Calculated properties

crystal  case  theory  remark  vacuum level relative to the Fermi level [eV]  work-function difference, modified minus unmodified surface [eV]
ruthenium (0001) surface, bare before adsorption, with 5.3 × 10¹⁴ Cl atoms/cm² adsorbed  0.76 nm² cell  rev-vdW-DF2//r2SCAN+rVV10  r2SCAN+rVV10 missed its lab check on level shifts  5.02  -0.21